With HSE06, we obtain for FePtAu<sub>2</sub> (P4mm) a calculated band-gap energy of 0.00 eV.

With r2SCAN+rVV10, we obtain for Ba<sub>7</sub>SrAu<sub>3</sub> (P3m1) a nearest-neighbour Sr–Au distance of 3.14 angstrom and a nearest-neighbour Ba–Au distance of 3.23 angstrom.

Calculations on Cr<sub>2</sub>MnRu (P4mm) with r2SCAN yield a Cr 3d projected DOS at the Fermi level (states/eV per Cr atom) of 0.21, a Mn 3d projected DOS at the Fermi level (states/eV per Mn atom) of 0.11 and a Ru 4d projected DOS at the Fermi level (states/eV per Ru atom) of 0.54.

Calculations on Sr<sub>2</sub>LaPt (P4/nmm) with r2SCAN yield a La 5d PDOS per atom integrated over occupied states of 2.1, a centre of gravity of the occupied La 5d states with respect to the Fermi energy of -2.70 eV, a La 4f PDOS per atom integrated over occupied states of 0.2, a centre of gravity of the occupied La 4f states with respect to the Fermi energy of -2.67 eV, a Pt 5d PDOS per atom integrated over occupied states of 9.0 and a centre of gravity of the occupied Pt 5d states with respect to the Fermi energy of -3.58 eV.

With r2SCAN+U, we obtain for K<sub>2</sub>MnP<sub>2</sub>O<sub>7</sub> (P2<sub>1</sub>/c) a bandgap pressure coefficient α<sub>P</sub> of -15.6 meV/GPa, a calculated dE_g/d ln V of 0.94 eV, a calculated direct band gap deformation potential ∂E<sub>g</sub>,dir/∂ln V of 0.90 eV, a volume dependence of the magnetic moment, ∂ln m/∂ln V of 0.01 and a B of 60.1 GPa.

Calculations on Ca<sub>2</sub>BiNbO<sub>6</sub> (Cmc2<sub>1</sub>) with r2SCAN yield an unsigned quadrupole coupling constant (QCC) of Bi of 258 MHz, a highest ν<sub>NQR</sub>(Bi) of 42.5 MHz, a Nb-site V<sub>zz</sub> of -10.9 ×10²¹ V/m², a Nb-site field-gradient asymmetry parameter of 0.38, an unsigned quadrupole coupling constant (QCC) of Nb of 84.5 MHz and a highest ν<sub>NQR</sub>(Nb) of 13.9 MHz.

With r2SCAN, we obtain for Zr4NiSn (P4/mcc) a density of states at the Fermi level with spin-orbit coupling of 0.89 per eV per atom.

With r2SCAN+rVV10, we obtain for Ta<sub>2</sub>TeSe<sub>8</sub> (I422) an average volume per atom of 26.2 A^3/atom.